Formula, Space group, System, Method, Remark, Energy of substitution [eV]
rhombohedral Al8Hf3Ti, R3m, "Nb at the Ti position, 1 in 4", optB88-vdW, doubtful: it includes the strain energy of another functional's geometry, 0.2
tetragonal CoGa5U, P4/mmm, "Ir at the Co position, 1 in 4", r²SCAN, -, -1.1
CaNiGa6, P4/mmm, "Zn substituting for Ga (5-fold site), 1 in 24", r²SCAN, -, 0.1
Ni, -, "W at a substitutional site, 1 in 27", LDA, doubtful: it includes the strain energy of another functional's geometry, -0.6
NiAs-type AlAs, -, "Si at the As position, 1 in 36", PET-OMat-S (machine-learned potential), -, 1.2
antiperovskite InNSc3, -, "Sr at the In position, 1 in 8", r²SCAN, -, 6.4
YCoSn, Pnma, "Pt substituting for Co, 1 in 8", GGA-PBEsol, doubtful, -1.5
orthorhombic B2GaTa5, Fmmm, "N at the B position, 1 in 8", rev-vdW-DF2, doubtful: it includes the strain energy of another functional's geometry, 0.1
α-cristobalite O2Si, P4_12_12, "Pd at the Si position, 1 in 8", MACE-MPA-0 (machine-learned potential), doubtful, 10.5
orthorhombic SrSnO3, Pnma, "Y substituting for Sr, 1 in 8", r2SCAN+D3(BJ)-ATM+SOC, -, -0.3
rhombohedral MoTa2W4, R-3m, "Nb at the W position (next to 3 Mo, 4 Ta and 7 W), 1 in 16", GGA-PBEsol, -, 0.1
Ni2O4Si spinel, -, "Na at the Ni position, 1 in 16", r2SCAN+rVV10, -, -0.2
tetragonal AgLa3Mg2, P4/mmm, "Zn at the Ag position, 1 in 4", PET-OMAD-S (machine-learned potential), doubtful: it relaxed to a cell whose proportions differ from the given one's by over 8%, -0.1
tetragonal BiIn2P, I-42d, "Sn at the Bi position, 1 in 8", MACE-MPA-0 (machine-learned potential), -, 0.1
tetragonal BaCuFSe, P4/nmm, "Cl at the F position, 1 in 8", LDA, doubtful: it includes the strain energy of another functional's geometry, 3.1
monoclinic Ag2In2Se3Te, C2, "Zn at the In position, 1 in 8", vdW-DF2, doubtful: it includes the strain energy of another functional's geometry, 0.3
orthorhombic AlGa3P4, C222_1, "Zn at the Ga position (site 1 of 2), 1 in 12", PET-OMAD-S (machine-learned potential), -, 0.7
trigonal Al5As2InSb4, P3m1, "Si at the Sb position (site 3 of 4), 1 in 12", r2SCAN-L, doubtful: it includes the strain energy of another functional's geometry, 1.0
ferroelectric LiTaO3, R3c, "Be substituting for Li, 1 in 8", PET-OMat-S (machine-learned potential), -, 0.5
trigonal InSe3Y, P3m1, "Sb at the Se position (next to 1 In), 1 in 27", N12, doubtful: it includes the strain energy of another functional's geometry, 2.6
monoclinic As7In8P, Cm, "Sn at the In position (site 5 of 8), 1 in 16", MACE-MPA-0 (machine-learned potential), -, 0.7
4Hb-S2Ta, -, "Au at the Ta position (site 1 of 2), 1 in 12", r2SCAN+rVV10+SOC, doubtful: it includes the strain energy of another functional's geometry, 4.8
rhombohedral Br12CSc7, R3, "I at the Br position (site 3 of 4), 1 in 24", PET-MAD-S 1.6 (machine-learned potential), -, 0.8
tetragonal AuPt9V2, P4/mmm, "Ni at the Pt position (site 4 of 4), 1 in 18", GGA-PBEsol, -, 0.1
monoclinic HfInPt4, P2_1/m, "Fe at the Pt position (next to 3 Hf, 1 In and 8 Pt), 1 in 16", HSE, doubtful: it includes the strain energy of another functional's geometry, 0.7
6H-CSi, -, "Cd at the Si position (site 3 of 3), 1 in 24", r²SCAN, -, 5.9
rhombohedral Mo4Nb2W, R3m, "Mn at the Mo position (next to 4 Mo and 4 Nb), 1 in 16", HSE, doubtful: it includes the strain energy of another functional's geometry, 2.2
Pd, -, "W at a substitutional site, 1 in 27", r2SCAN+SOC, -, -1.3
tetragonal Hf2Pt9Zn, P4/mmm, "Au at the Pt position (site 2 of 4), 1 in 18", PET-OMat-S (machine-learned potential), -, 0.8
B6C, R-3m, "Ga substituting for C, 1 in 8", LDA, doubtful: it includes the strain energy of another functional's geometry, 0.3
CaYSe2, P4/mmm, "Na substituting for Ca, 1 in 8", PET-MAD-S 1.6 (machine-learned potential), -, 0.5
W, -, "Bi at a substitutional site, 1 in 32", OFR2, doubtful, 3.4